With a collision-limit estimate on r2SCAN-D4//PBE0-D3(BJ), we obtain for the gas-phase reaction [B(SiH3)3]2 → 2 B(SiH3)3 (remark: not checked against measurements) an upper limit of log10 k∞ (k∞ in s⁻¹) at 200 °C of -5.4, an upper limit of log10 k∞ (k∞ in s⁻¹) at 300 °C of -1.0 and an upper limit of log10 k∞ (k∞ in s⁻¹) at 400 °C of 2.1. Calculations on the gas-phase reaction Ag(C5Me5) → Ag + C5Me5 with a collision-limit estimate on PBE0-D3(BJ) (remark: not checked against measurements) yield an upper limit of log10 k∞ (k∞ in s⁻¹) at 200 °C of 4.9, an upper limit of log10 k∞ (k∞ in s⁻¹) at 300 °C of 6.9 and an upper limit of log10 k∞ (k∞ in s⁻¹) at 400 °C of 8.2. With a collision-limit estimate on CCSD(T)//PBE0-D3(BJ), we obtain for the gas-phase reaction CrBr → Cr + Br (remark: not checked against measurements; the program warned about an electronic state) an upper limit of log10 k∞ (k∞ in s⁻¹) at 200 °C of -21.4, an upper limit of log10 k∞ (k∞ in s⁻¹) at 300 °C of -15.2 and an upper limit of log10 k∞ (k∞ in s⁻¹) at 400 °C of -10.8. Calculations on the gas-phase reaction Os(CO)5 → Os(CO)4 + CO with a collision-limit estimate on CCSD(T)//PBE0-D3(BJ) (remark: not checked against measurements) yield an upper limit of log10 k∞ (k∞ in s⁻¹) at 200 °C of 1.7, an upper limit of log10 k∞ (k∞ in s⁻¹) at 300 °C of 4.6 and an upper limit of log10 k∞ (k∞ in s⁻¹) at 400 °C of 6.6. With a collision-limit estimate on PBE0-D3(BJ), we obtain for the gas-phase reaction Ru(PF3)4 → Ru(PF3)3 + PF3 (remark: not checked against measurements; a ground state's spin is unsure) an upper limit of log10 k∞ (k∞ in s⁻¹) at 200 °C of -1.2 and an upper limit of log10 k∞ (k∞ in s⁻¹) at 300 °C of 2.4. Calculations on the gas-phase reaction VMe4 → VMe3 + Me with a collision-limit estimate on PBE0-D3(BJ) (remark: not checked against measurements) yield an upper limit of log10 k∞ (k∞ in s⁻¹) at 300 °C of -1.3 and an upper limit of log10 k∞ (k∞ in s⁻¹) at 400 °C of 1.5. Calculations on the gas-phase reaction Hf(SiH3)(OMe)3 → Hf(OMe)3 + SiH3 with a collision-limit estimate on ωB97M(2)//PBE0-D3(BJ) (remark: not checked against measurements) yield an upper limit of log10 k∞ (k∞ in s⁻¹) at 200 °C of -12.0, an upper limit of log10 k∞ (k∞ in s⁻¹) at 300 °C of -6.7 and an upper limit of log10 k∞ (k∞ in s⁻¹) at 400 °C of -2.9. With a collision-limit estimate on CCSD(T)//PBE0-D3(BJ), we obtain for the gas-phase reaction ZnCl2(NCMe) → ZnCl2 + MeCN (NCMe: acetonitrile) (remark: not checked against measurements) an upper limit of log10 k∞ (k∞ in s⁻¹) at 200 °C of 8.6, an upper limit of log10 k∞ (k∞ in s⁻¹) at 300 °C of 9.8 and an upper limit of log10 k∞ (k∞ in s⁻¹) at 400 °C of 10.7. With a collision-limit estimate on ωB97M(2)//PBE0-D3(BJ), we obtain for the gas-phase reaction Ag(hfac)(PH3) → Ag(hfac) + PH3 (hfac: hexafluoroacetylacetonato) (remark: not checked against measurements) an upper limit of log10 k∞ (k∞ in s⁻¹) at 200 °C of 3.6, an upper limit of log10 k∞ (k∞ in s⁻¹) at 300 °C of 6.0 and an upper limit of log10 k∞ (k∞ in s⁻¹) at 400 °C of 7.6. With a collision-limit estimate on CCSD(T)//PBE0-D3(BJ), we obtain for the gas-phase reaction AlMeCl2(OMe2) → AlMeCl2 + Me2O (remark: not checked against measurements) an upper limit of log10 k∞ (k∞ in s⁻¹) at 200 °C of 5.5, an upper limit of log10 k∞ (k∞ in s⁻¹) at 300 °C of 7.7 and an upper limit of log10 k∞ (k∞ in s⁻¹) at 400 °C of 9.2. With a collision-limit estimate on CCSD(T)//PBE0-D3(BJ), we obtain for the gas-phase reaction VCl3Br → VCl3 + Br (remark: not checked against measurements; the program warned about an electronic state) an upper limit of log10 k∞ (k∞ in s⁻¹) at 200 °C of -9.8, an upper limit of log10 k∞ (k∞ in s⁻¹) at 300 °C of -5.2 and an upper limit of log10 k∞ (k∞ in s⁻¹) at 400 °C of -1.9. Calculations on the gas-phase reaction MgCpMe → MgCp + Me with a collision-limit estimate on r2SCAN-D4//PBE0-D3(BJ) (remark: not checked against measurements) yield an upper limit of log10 k∞ (k∞ in s⁻¹) at 200 °C of -9.9, an upper limit of log10 k∞ (k∞ in s⁻¹) at 300 °C of -5.2 and an upper limit of log10 k∞ (k∞ in s⁻¹) at 400 °C of -1.8. With a collision-limit estimate on ωB97M(2)//PBE0-D3(BJ), we obtain for the gas-phase reaction NbCl5(AsH3) → NbCl5 + AsH3 (remark: not checked against measurements) an upper limit of log10 k∞ (k∞ in s⁻¹) at 200 °C of 11.9 and an upper limit of log10 k∞ (k∞ in s⁻¹) at 300 °C of 12.8. With a collision-limit estimate on CCSD(T)//PBE0-D3(BJ), we obtain for the gas-phase reaction VO(OiPr)3 → VO(OiPr)2 + OiPr (remark: not checked against measurements) an upper limit of log10 k∞ (k∞ in s⁻¹) at 200 °C of -20.7, an upper limit of log10 k∞ (k∞ in s⁻¹) at 300 °C of -13.3 and an upper limit of log10 k∞ (k∞ in s⁻¹) at 400 °C of -8.1. Calculations on the gas-phase reaction Cr(CO)5(PF3) → Cr(CO)4(PF3) + CO with a collision-limit estimate on CCSD(T)//PBE0-D3(BJ) (remark: not checked against measurements) yield an upper limit of log10 k∞ (k∞ in s⁻¹) at 200 °C of -1.7, an upper limit of log10 k∞ (k∞ in s⁻¹) at 300 °C of 1.8 and an upper limit of log10 k∞ (k∞ in s⁻¹) at 400 °C of 4.3. Calculations on the gas-phase reaction TaF5(NCMe) → TaF5 + MeCN (NCMe: acetonitrile) with a collision-limit estimate on r2SCAN-D4//PBE0-D3(BJ) (remark: not checked against measurements) yield an upper limit of log10 k∞ (k∞ in s⁻¹) at 200 °C of 7.3, an upper limit of log10 k∞ (k∞ in s⁻¹) at 300 °C of 9.0 and an upper limit of log10 k∞ (k∞ in s⁻¹) at 400 °C of 10.2. Calculations on the gas-phase reaction ZrCpCl3 → ZrCpCl2 + Cl with a collision-limit estimate on PBE0-D3(BJ) (remark: not checked against measurements) yield an upper limit of log10 k∞ (k∞ in s⁻¹) at 200 °C of -33.4, an upper limit of log10 k∞ (k∞ in s⁻¹) at 300 °C of -24.7 and an upper limit of log10 k∞ (k∞ in s⁻¹) at 400 °C of -18.5. With a collision-limit estimate on ωB97M(2)//PBE0-D3(BJ), we obtain for the gas-phase reaction InH2(SiH3) → InH2 + SiH3 (remark: not checked against measurements) an upper limit of log10 k∞ (k∞ in s⁻¹) at 200 °C of -12.2, an upper limit of log10 k∞ (k∞ in s⁻¹) at 300 °C of -7.2 and an upper limit of log10 k∞ (k∞ in s⁻¹) at 400 °C of -3.6. Calculations on the gas-phase reaction Ge(OAc)2 → Ge(OAc) + OAc with a collision-limit estimate on r2SCAN-D4//PBE0-D3(BJ) (remark: not checked against measurements) yield an upper limit of log10 k∞ (k∞ in s⁻¹) at 200 °C of -22.1, an upper limit of log10 k∞ (k∞ in s⁻¹) at 300 °C of -14.9 and an upper limit of log10 k∞ (k∞ in s⁻¹) at 400 °C of -9.8. Calculations on the gas-phase reaction Hf(nPr)(OMe)3 → Hf(OMe)3 + nPr with a collision-limit estimate on PBE0-D3(BJ) (remark: not checked against measurements) yield an upper limit of log10 k∞ (k∞ in s⁻¹) at 200 °C of -11.6, an upper limit of log10 k∞ (k∞ in s⁻¹) at 300 °C of -6.0 and an upper limit of log10 k∞ (k∞ in s⁻¹) at 400 °C of -2.0. Calculations on the gas-phase reaction PtBr4 → PtBr3 + Br with a collision-limit estimate on CCSD(T)//PBE0-D3(BJ) (remark: not checked against measurements; a ground state's spin is unsure; the program warned about an electronic state) yield an upper limit of log10 k∞ (k∞ in s⁻¹) at 200 °C of 2.2, an upper limit of log10 k∞ (k∞ in s⁻¹) at 300 °C of 4.8 and an upper limit of log10 k∞ (k∞ in s⁻¹) at 400 °C of 6.5. Calculations on the gas-phase reaction Y(SiH3)Cl2 → YCl2 + SiH3 with a collision-limit estimate on ωB97M(2)//PBE0-D3(BJ) (remark: not checked against measurements) yield an upper limit of log10 k∞ (k∞ in s⁻¹) at 400 °C of -0.6. Calculations on the gas-phase reaction Ti(NCO)(OMe)3 → Ti(OMe)3 + NCO with a collision-limit estimate on PBE0-D3(BJ) (remark: not checked against measurements) yield an upper limit of log10 k∞ (k∞ in s⁻¹) at 200 °C of -27.0, an upper limit of log10 k∞ (k∞ in s⁻¹) at 300 °C of -18.9 and an upper limit of log10 k∞ (k∞ in s⁻¹) at 400 °C of -13.2. Calculations on the gas-phase reaction InMe2(NiPr2) → InMe2 + NiPr2 with a collision-limit estimate on ωB97M(2)//PBE0-D3(BJ) (remark: not checked against measurements) yield an upper limit of log10 k∞ (k∞ in s⁻¹) at 400 °C of -0.4. With a collision-limit estimate on ωB97M-V//PBE0-D3(BJ), we obtain for the gas-phase reaction [Hf(SiH3)4]2 → 2 Hf(SiH3)4 (remark: not checked against measurements) an upper limit of log10 k∞ (k∞ in s⁻¹) at 200 °C of -23.4, an upper limit of log10 k∞ (k∞ in s⁻¹) at 300 °C of -15.0 and an upper limit of log10 k∞ (k∞ in s⁻¹) at 400 °C of -9.2. Calculations on the gas-phase reaction Ge(C5Me5)2 → Ge(C5Me5) + C5Me5 with a collision-limit estimate on PBE0-D3(BJ) (remark: not checked against measurements) yield an upper limit of log10 k∞ (k∞ in s⁻¹) at 200 °C of -6.7, an upper limit of log10 k∞ (k∞ in s⁻¹) at 300 °C of -2.0 and an upper limit of log10 k∞ (k∞ in s⁻¹) at 400 °C of 1.3. Calculations on the gas-phase reaction Pt(PF3)2 → Pt(PF3) + PF3 with a collision-limit estimate on ωB97M-V//PBE0-D3(BJ) (remark: not checked against measurements) yield an upper limit of log10 k∞ (k∞ in s⁻¹) at 200 °C of -1.6. With a collision-limit estimate on r2SCAN-D4//PBE0-D3(BJ), we obtain for the gas-phase reaction InCl2(Me-amd) → InCl2 + Me-amd (Me-amd: N,N'-dimethylacetamidinato) (remark: not checked against measurements) an upper limit of log10 k∞ (k∞ in s⁻¹) at 200 °C of -14.8, an upper limit of log10 k∞ (k∞ in s⁻¹) at 300 °C of -8.7 and an upper limit of log10 k∞ (k∞ in s⁻¹) at 400 °C of -4.4. With a collision-limit estimate on CCSD(T)//PBE0-D3(BJ), we obtain for the gas-phase reaction NiF2 → NiF + F (remark: not checked against measurements; the program warned about an electronic state; a large T1 diagnostic) an upper limit of log10 k∞ (k∞ in s⁻¹) at 200 °C of -39.4, an upper limit of log10 k∞ (k∞ in s⁻¹) at 300 °C of -29.6 and an upper limit of log10 k∞ (k∞ in s⁻¹) at 400 °C of -22.7. With a collision-limit estimate on ωB97M-V//PBE0-D3(BJ), we obtain for the gas-phase reaction Sr(Me-amd)2 → Sr(Me-amd) + Me-amd (Me-amd: N,N'-dimethylacetamidinato) (remark: not checked against measurements) an upper limit of log10 k∞ (k∞ in s⁻¹) at 200 °C of -23.7, an upper limit of log10 k∞ (k∞ in s⁻¹) at 300 °C of -15.9 and an upper limit of log10 k∞ (k∞ in s⁻¹) at 400 °C of -10.5. Calculations on the gas-phase reaction Mo(PF3)5 → Mo(PF3)4 + PF3 with a collision-limit estimate on ωB97M(2)//PBE0-D3(BJ) (remark: not checked against measurements) yield an upper limit of log10 k∞ (k∞ in s⁻¹) at 200 °C of 0.3, an upper limit of log10 k∞ (k∞ in s⁻¹) at 300 °C of 3.5 and an upper limit of log10 k∞ (k∞ in s⁻¹) at 400 °C of 5.8. Calculations on the gas-phase reaction Ti(C5Me5)H3 → Ti(C5Me5)H2 + H with a collision-limit estimate on PBE0-D3(BJ) (remark: not checked against measurements; a structure keeps a stray imaginary mode) yield an upper limit of log10 k∞ (k∞ in s⁻¹) at 200 °C of -8.1, an upper limit of log10 k∞ (k∞ in s⁻¹) at 300 °C of -3.7 and an upper limit of log10 k∞ (k∞ in s⁻¹) at 400 °C of -0.5.